{"compound": "amorphous Ga-Zn oxide (Ga:Zn = 2:1)", "system": "H atom (neighbours Ga at 1.63 Å (which has 4 O), Zn at 1.65 Å (3 O); nearest O at 2.55 and 2.60 Å) at an O vacancy holding one H (charge -1; as H on metal; the missing O was bonded to 2 Ga and 1 Zn; nearest metals Zn at 1.8 Å, Ga at 1.8 Å, Ga at 2.4 Å, Ga at 3.0 Å and Ga at 3.2 Å)", "method": "LAK on r2SCAN geometries", "remark": "such values missed their lab check, which had only other elements; a learned potential made the glass; it may ionize in a larger cell; metals trap two of the electrons", "C_Q(²H) [MHz]": 0.096, "quadrupolar asymmetry parameter η_Q": 0.26}
{"compound": "adlayer of CuCp on Al/Cu-terminated η2-CuAl(001) (axes b < c < a)", "system": "A = 1.23 nm²", "method": "rev-vdW-DF2", "remark": "not checked against measurements", "average formation energy per adsorbed species at 0.8 per square nanometre, referred to solid copper and the gases CH4 and H2 [eV]": 5.27, "average formation energy per adsorbed species at 1.6 per square nanometre, referred to solid copper and the gases CH4 and H2 [eV]": 5.21, "average formation energy per adsorbed species at 2.4 per square nanometre, referred to solid copper and the gases CH4 and H2 [eV]": 5.22, "average formation energy per adsorbed species at 3.2 per square nanometre, referred to solid copper and the gases CH4 and H2 [eV]": 5.24, "average formation energy per adsorbed species at 4.1 per square nanometre, referred to solid copper and the gases CH4 and H2 [eV]": 5.65, "average formation energy per adsorbed species at 4.9 per square nanometre, referred to solid copper and the gases CH4 and H2 [eV]": 5.87}
{"compound": "zinc-blende ZnSe", "space_group": "F-43m, cubic", "system": "interstitial iron atom, q = +1, 3 unpaired spins", "method": "PBEsol", "separation between the iron atom and each of its 3 nearest zinc atoms [Å]": 2.58, "Fe–Zn stretching force constant for the 3 nearest Zn neighbors [eV/Å²]": 2.5, "separation between iron and its 4th closest neighboring zinc atom [Å]": 2.63, "Fe–Zn stretching force constant for the 4th nearest Zn atom [eV/Å²]": 2.3, "separation between the iron atom and each of its 3 nearest selenium atoms [Å]": 2.72, "Fe–Se stretching force constant for the 3 nearest Se neighbors [eV/Å²]": 0.6}
{"compound": "gaseous MoOCl(OH)", "system": "name: chloro(hydroxo)oxomolybdenum", "method": "binary-encounter-Bethe (BEB) theory on G0W0 levels//ωB97X-D3(BJ)", "remark": "not checked against measurements", "peak electron-impact TICS [Å²]": 11.8, "incident electron energy at maximum ionization cross section [eV]": 80}
{"compound": "gaseous Hf(NMe2)2", "system": "name: bis(dimethylamido)hafnium", "method": "G0W0@ωB97X-D3(BJ)//ωB97X-D3(BJ)", "remark": "not checked against measurements", "IE of occupied level 7, numbered from the top with degenerate levels merged [eV]": 13.9, "IE of occupied level 8, numbered from the top with degenerate levels merged [eV]": 15.2, "IE of occupied level 9, numbered from the top with degenerate levels merged [eV]": 15.5, "IE of occupied level 10, numbered from the top with degenerate levels merged [eV]": 15.5, "IE of occupied level 11, numbered from the top with degenerate levels merged [eV]": 16.0, "IE of occupied level 12, numbered from the top with degenerate levels merged [eV]": 19.9}
{"compound": "N2H4(ads) → NH2NH(ads) + H(ads) on Ru(10-15) at a PhEt precoverage of 1.8 nm⁻²", "system": "1.69 nm² cell, PhEt: ethylbenzene", "method": "RPBE//rev-vdW-DF2", "remark": "not checked against measurements", "ΔE_r (each adsorbed species calculated separately) [eV]": -0.38}
{"compound": "a-InZnO (In:Zn = 5:1)", "system": "O atom (bonded to 3 In at 2.08 to 2.11 Å), quenched, defect-free, sample ID 4", "method": "LAK on r2SCAN geometries", "remark": "such values missed their lab check; a learned potential made the glass", "¹⁷O NMR quadrupolar coupling parameter C_Q [MHz]": 3.56}
{"compound": "anatase (TiO2)", "system": "nickel-on-titanium substitution, charge -1, spin 1/2, about D2d symmetry, nucleus: Ti with 6 O at 1.85 to 1.99 Å, 3.75 Å from the atom with the most spin, mean of 4 alike", "method": "r2SCAN on HSE06 geometries", "remark": "hardly checked against measurements for such a metal; in a test radical the isotropic part was over 25% off the all-electron value", "isotropic hyperfine parameter a for ⁴⁷Ti [MHz]": -1.17, "dipolar hyperfine constant T for ⁴⁷Ti (A∥ = a_iso + 2T) [MHz]": -0.35}
{"compound": "a-InGaO (In:Ga = 1:2)", "system": "O atom (bonded to 2 In and 1 Ga; 3.75 Å from the defect) at an O vacancy (charge +2; the missing O was bonded to 2 In and 2 Ga; nearest metals In at 2.0 Å, Ga at 2.3 Å, Ga at 2.4 Å, In at 2.5 Å and In at 3.5 Å)", "method": "HSE06 on r2SCAN geometries", "remark": "such values missed their lab check; a learned potential made the glass", "¹⁷O NMR quadrupolar coupling parameter C_Q [MHz]": 4.56}
{"compound": "rock-salt TaC", "space_group": "Fm-3m", "system": "Cu migration by the vacancy mechanism, path: the lowest for long-range travel, on Ta's site, paired with a vacancy of Ta", "method": "PBEsol", "remark": "not checked against measurements", "barrier height for migration [eV]": 4.22}
{"compound": "TiSi2", "space_group": "Fddd", "system": "randomly placed Re atoms on Ti sites, 11.9 per 100 lattice sites, or 36% of the Ti sites", "method": "PBEsol", "Fermi-level DOS per atom [states/(eV atom)]": 0.35}
{"compound": "a-InGaO (In:Ga = 3:1)", "system": "In atom (bonded to 4 O; 3.67 Å from the defect) at an O vacancy (charge 0; the missing O was bonded to 3 In and 1 Ga; nearest metals In at 1.7 Å, In at 2.0 Å, Ga at 2.4 Å, In at 2.7 Å and In at 3.6 Å)", "method": "HSE06 on r2SCAN geometries", "remark": "such values missed their lab check, which had only other elements; a learned potential made the glass", "¹¹⁵In quadrupolar coupling constant C_Q [MHz]": 210}